Simulation summary

r2SCAN meta-GGA gives B₆Ba₃Ca₂N₁₂Na₂Sr₃(101̄4) surface (R3̄m, No. 166) (remark: may be polar) a γ_surf of 1.0 J/m^2.
r2SCAN+rVV10 predicts that Ba7NiBi2 (Cmc21) has a ΔH_f of -0.5 eV/atom.